Calculated properties

LAK on r2SCAN geometries predicts that an O atom (bonded to 1 Ga and 3 Zn; 3.19 Å from the defect) at an O vacancy (charge +2; the missing O was bonded to 2 Ga and 1 Zn; nearest metals Ga at 2.0 Å, Ga at 2.4 Å, Zn at 2.7 Å, Ga at 3.5 Å and Ga at 3.7 Å) in amorphous Ga-Zn-O with Ga:Zn = 1:1 (remark: such values missed their lab check; a learned potential made the glass) has a quadrupole coupling C_Q of ¹⁷O of 3.24 MHz. r2SCAN on HSE06 geometries gives a native O interstitial paired with Zr substituting for Hf in orthorhombic HfO2 (Pca2_1, orthorhombic) (charge -1, spin 1/2, about C1 symmetry, nucleus: O with 1 O at 2.00 Å and 4 Hf at 2.07 to 2.88 Å, part of the defect and with the most spin) (remark: this charge is never the stable one; the electron may be partly the host's own) a quadrupole coupling eQVzz/h of ¹⁷O of -7.71 MHz and a net spin on the atom (in its Voronoi cell) of 0.522 electrons. r2SCAN+rVV10 gives a (110)-stacked superlattice of perovskite-structured BaTiO3 and CaTiO3 (1 and 1 cation planes in turn, stress-free, space group Amm2, pseudocubic axes a ≤ b) (remark: not checked against measurements; functionals give different forms of the perovskite cell) a lattice constant a of 3.832 Å, a lattice constant b of 4.230 Å, a lattice constant c of 3.842 Å, a volume per formula unit of 62.28 Å³ and a mean bond angle at the anions that join octahedra of 162.7 degrees. rev-vdW-DF2 predicts that the reaction N2H4* → NH2NH* + H* on Ru(0001) precovered with 5.9 C2H5 per nm² (1.02 nm² cell) (remark: this method missed its lab check on clean surfaces' barriers; any barrier to entering the layer is left out) has an energy of the transition state relative to the gas-phase reactant of 0.05 eV. rev-vdW-DF2 predicts that the band of the antisymmetric N-C stretch of CH3 bonded to N (the higher in wavenumber of 2 such; one mode per cell) at the reacting site after the step O-H* + SiMe2(NMe2)2 → O-SiMe(NMe2)2* + CH4 on a-SiO2 (4.1 OH/nm²) (1.5 nm² cell) (remark: not checked against measurements; one small patch, and a learned potential made the glass; the product may have lower forms) has an infrared intensity (per cell, field normal to the surface) of 9.4 km/mol. HSE06-D3(BJ) on r2SCAN+rVV10 geometries gives a bilayer of GaSe-type Ga2SeTe (Te-Ga-Ga-Se from the bottom) on SnSe2 midway between AbC AbbA and AbC BccB stacking (sites lettered from the bottom, anions in capitals, strained to a common lattice) (remark: not checked against measurements) an electrostatic potential step (vacuum above minus below) of -225.9 mV. HSE06-D3(BJ)//r2SCAN+rVV10 predicts that the reaction Zn* + PMe3(g) → Zn(PMe3)* at the added Zn atom (originally bonded to 5 F) on ZnF2(110) with a single ZnF2 unit added (1.65 nm² cell) (remark: not checked against measurements; a state may be metastable) has a reaction energy of the ligand's uptake of -1.98 eV. rev-vdW-DF2 predicts that AlH(CH3) adsorbed on Al/Ni-terminated NiAl(110) precovered with 5.3 CH3 per nm² (0.94 nm² cell) has a net Bader charge on the adsorbate of 0.58 e, a work function change on adsorption of -0.06 eV and a highest harmonic wavenumber of the adsorbate of 3017 cm-1. r²SCAN predicts that Zn substituting for Ti in tetragonal Ti2CN (I4_1/amd, tetragonal) (an ordered alloy) (remark: not checked against measurements) has a solution energy (against bulk Zn and bulk Ti) of 4.70 eV. r2SCAN+rVV10 predicts that the band of the symmetric Si-C stretch of CH3 bonded to Si (mixed with the symmetric Si-N stretch of NH bonded to two Si; 2 modes per cell) at the reacting site after the step N-H* + SiMe3(NMe2) → N-SiMe2(NMe2)* + CH4 on (0001) surface of β-Si3N4 bearing 6.0 NH2 and 6.0 NH per square nanometer (1.5 nm² cell) (remark: such values missed their lab check in r2SCAN+rVV10; the product may have lower forms) has a harmonic wavenumber of the band's lowest mode of 690 cm-1 and a harmonic wavenumber of the band's highest mode of 702 cm-1. TASK on r2SCAN geometries gives GaP (F-43m) with O on 3.12% of the P sites (7.7×10²⁰ cm⁻³) (periodic array of neutral dopants, at the undoped r2SCAN lattice, no spin-orbit coupling) (remark: not checked against measurements) a calculated mean energy of the majority-spin impurity band in the gap (above the valence band edge) of 1.51 eV, a calculated bottom of the majority-spin impurity band in the gap (above the valence band edge) of 1.07 eV, a calculated top of the majority-spin impurity band in the gap (above the valence band edge) of 1.63 eV, a filling of the majority-spin impurity band in the gap of 93 %, a share on O of the majority-spin impurity band in the gap of 9 % and a share on O's neighbors of the majority-spin impurity band in the gap of 38 %. rev-vdW-DF2//r2SCAN+rVV10 predicts that HNMe2 adsorbed on GaN(10-10), with one OH on each top Ga and one H on each top N (coverage 1.01 per nm², intact) (remark: not checked against measurements) has an adsorption energy (negative if bound) of -0.68 eV. r²SCAN gives an ordered alloy with La on 1 of 16 Cu sites in Cu (Fm-3m) (neutral Cu15La cell of symmetry Im-3m) a mean lattice constant a (of the host's cell) of 3.724 Å. PBEsol gives Zn randomly substituted for Si in orthorhombic NiSi (Pnma, orthorhombic) (3.1 per 100 lattice sites, or 6% of the Si sites) a root-mean-square displacement of the atoms from their lattice sites of 0.06 Å and a largest principal strain against the perfect crystal at equal volume (in any cell, uncertain by up to 2 points) of 2.1 %. r2SCAN+rVV10 gives a 4-atom Rh cluster on bare monoclinic WO3(001) (lowest form found, unreacted with the surface) (remark: this method missed its lab check) a binding energy per atom against isolated adatoms (positive if bound) of 0.18 eV, an energy per atom relative to the bulk metal of 2.12 eV, a binding energy per atom against free atoms (positive if bound) of 3.66 eV and an energy to split into adsorbed clusters of 2 and 2 atoms of 1.38 eV. DD-PBE0 gives a substitutional fluorine impurity (F_O) in amorphous InGaZnO4 prepared by melt quenching at 3 K/ps (at an O site originally bonded to Zn at 1.97 Å, In at 2.10 Å, In at 2.27 Å, In at 2.45 Å) (remark: a learned potential made the glass; not checked against measurements; one site in one model) a Fermi level, counted upwards from the conduction band minimum, at which the ion takes two electrons and parts into a neutral O vacancy and a distant ion (charge +1) of 0.37 eV. r2SCAN+rVV10 gives an F atom (bonded to 2 Zn of the surface) of the adsorbed product of the step WF6 → WF5* + F* on adsorbate-free wurtzite-type ZnO(10-10) (coverage 0.75 per nm²) (remark: the product may have lower forms) a shortest bond length F-Zn (to the surface) of 1.90 Å, a longest bond length F-Zn (to the surface) of 2.09 Å and a height above the adsorbate-free surface's top heavy atom of 1.4 Å. PBEsol predicts that B3-type ZnO:Hf with cation-site occupancies of 4.17% Hf and 4.17% compensating vacancies (stress-free, one quasi-random Zn44Hf2O48 cell) (remark: not checked against measurements) has an energy relative to the wurtzite phase of -0.4 meV per formula unit. transition-state theory on r2SCAN+rVV10 gives a single Cr adatom on monolayer WS2 (remark: this method missed its lab check on barriers) a rate per path of hopping in the easiest direction (25 °C) of 3.1e+09 s⁻¹, a rate per path of hopping in the easiest direction (100 °C) of 1.3e+10 s⁻¹, a rate per path of hopping in the easiest direction (250 °C) of 6.8e+10 s⁻¹ and a rate per path of hopping in the easiest direction (400 °C) of 1.7e+11 s⁻¹. r2SCAN+rVV10 with HSE06 band edges gives a B interstitial defect in B1 PbSe (with the pure elements as reservoirs) (remark: a lower state may be missing; not checked against measurements) a formation energy with Fermi level in mid gap of 2.62 eV and a most stable charge with Fermi level in mid gap of 3 e. HSE06 (relaxed in HSE06) gives O interstitial in amorphous In-Ga-Zn-O (In:Ga:Zn = 5:1:3) (at a site where it rests at charge 0 as a peroxide ion, with O bonded to Zn at 2.03 Å, In at 2.18 Å, In at 2.65 Å, and O bonded to In at 2.10 Å, In at 2.16 Å) (remark: a learned potential made the glass; not checked against measurements, and a related check on crystals missed; one site in one model) a transition level below conduction band (0/-1) of 0.55 eV. r²SCAN predicts that an In atom (bonded to 6 O; 3.37 Å from the defect) at an O vacancy (charge +2; the missing O was bonded to 3 In; nearest metals In at 2.0 Å, In at 2.0 Å, In at 2.2 Å, In at 3.4 Å and In at 3.4 Å) in amorphous In-Zn-O with In:Zn = 2:1 (remark: such values missed their lab check, which had only other elements; a learned potential made the glass) has a quadrupole coupling C_Q of ¹¹⁵In of 246 MHz and a field-gradient asymmetry η of 0.66. ωB97M-V/SMD//B3LYP-D4 predicts that aqueous H2SO5 oxidation of the Si–H bond in the SiGe model cluster SiH2(GeH3)–H (3 further explicit waters, etchant at 1 mol/L, its parts already together, one-step oxidation) (remark: this method missed its lab check) has an electronic energy of the reactant complex relative to the separated reactants of -16.2 kJ/mol and an electronic energy of the product complex relative to the separated reactants of -459.9 kJ/mol. r2SCAN ΔSCF on r2SCAN+rVV10 geometries predicts that an F atom (bonded to C, and to Zr of the surface) of intact adsorbed hexafluorobutadiene on hydroxylated monoclinic ZrO2(-111), with 4.5 bridging OH per nm² (coverage 0.75 per nm²) (remark: not checked against measurements) has a core-level F 1s binding-energy shift (relative to F bonded to C in gaseous C4F6, 1.31 Å from its heavy neighbour) of -3.38 eV, an initial-state part of the F 1s shift (relative to F bonded to C in gaseous C4F6, 1.31 Å from its heavy neighbour) of -1.40 eV and a final-state (screening) part of the F 1s shift (relative to F bonded to C in gaseous C4F6, 1.31 Å from its heavy neighbour) of -1.98 eV. optB88-vdW//rev-vdW-DF2 predicts that the reaction Ir(CH2CHCH)* → Ir* + CH2CHCH* on Si-terminated IrSi(011) (axes b < a < c) precovered with 15.3 Si per nm² (1.57 nm² cell) (remark: the same calculation in rev-vdW-DF2 missed its lab check on clean surfaces' barriers; the surface itself rearranges; the layer is metastable; the barrier may be too low, as DFT didn't follow the whole path) has an energy of the transition state less that on the clean surface, both relative to the gas of -2.08 eV. optB88-vdW//rev-vdW-DF2 predicts that Mo(NH3)P* → MoP* + NH3* on the Mo/N-terminated β-Mo2N(001) surface (remark: this method puts whole depositions too far uphill; the program warned about an electronic state) has a reaction energy (each species adsorbed separately) of 0.17 eV. PBEsol on HSE06 geometries predicts that Ag substituting for Si in zinc blende Si0.5Ge0.5 (an ordered alloy, charge 0, spin 1/2, about Cs symmetry, nucleus: Ag with 4 Ge at 2.47 to 2.54 Å, part of the defect, 2.53 Å from the atom with the most spin) (remark: transition-metal guests' couplings missed their lab check; not the lowest state that a search found; not HSE06's ground state; may be spin-contaminated; sensitive to the k-mesh; rough, as it's sensitive to the k-mesh) has an isotropic ¹⁰⁷Ag hyperfine coupling a of 4.16 MHz and an axial ¹⁰⁷Ag hyperfine coupling b (A∥ = a + 2b) of 11.8 MHz. r²SCAN predicts that the 14 O atoms (those within 4 Å of the defect) at an O vacancy (charge +2; the missing O was bonded to 3 Ga; nearest metals Ga at 1.9 Å, Ga at 1.9 Å, Ga at 2.0 Å, Ga at 3.5 Å and Ga at 3.6 Å) in amorphous In-Ga-O with In:Ga = 1:5 (remark: not checked against measurements; a learned potential made the glass; without the cell's charged background, about 0.2 eV higher per unit of positive charge) has a mean initial-state O 1s binding-energy shift (relative to the same atoms without the defect) of 0.13 eV. harmonic transition-state theory on optB88-vdW//rev-vdW-DF2 gives the formation of CH3N(CH2)NH2* and H* from (CH3)2NNH2* on the Rh(111) slab with EtCp preadsorbed at a surface density of 1.9 nm⁻² (1.57 nm² cell) (remark: the same calculation in rev-vdW-DF2 missed its lab check on clean surfaces' barriers; may be too fast, as any rise to the separated fragments isn't counted) a log10 of the forward rate constant in s⁻¹ (200 °C) of 5.7, a log10 of the forward rate constant in s⁻¹ (300 °C) of 7.0 and a log10 of the forward rate constant in s⁻¹ (400 °C) of 7.9. r2SCAN with half a core hole gives an O atom (neighbours In at 2.09 Å (which has 5 O), In at 2.13 Å (6 O), In at 2.27 Å (6 O), Zn at 2.30 Å (5 O)) in amorphous In-Zn-O with In:Zn = 1:2 (defect-free, quenched sample 2, 1 eV broadening, energy scale calibrated to ZnO's measured peak) (remark: not checked against measurements; a learned potential made the glass) a peak cross-section of the O K-edge absorption (1st of 3 peaks) of 1.11 Mb, a peak cross-section of the O K-edge absorption (2nd of 3 peaks) of 0.84 Mb and a peak cross-section of the O K-edge absorption (3rd of 3 peaks) of 0.78 Mb. B3LYP-D4/C-PCM gives TS-1 of the aqueous hydrolytic cleavage of the Si–N bond of Si(OH)3–NHSiH3 (cluster representing Si3N4) by water (6 further explicit waters, in pure water, associative path; at this point: Si-O forms) a Si-N distance (bond to the leaving group) of 1.926 Å, a magnitude of the imaginary frequency of 152 cm-1, a Si-O distance (forming bond) of 2.299 Å and an angle between the forming bond and the bond to the leaving group of 171 degrees. r2SCAN+rVV10 predicts that polar orthorhombic (Pca21) HfO2 with N on 3.12% of the anion sites and compensating vacancies on 1.56% of the O sites (clamped to the polar phase's (111) plane at 0% biaxial strain, in its own lowest orientation, Hf32O61N2 cell) has an effective coordination number of Hf of 6.7, a mean bond length of Hf of 2.132 Å, an effective coordination number of O of 3.4, a mean bond length of O of 2.131 Å, an effective coordination number of N of 3.8 and a mean bond length of N of 2.120 Å.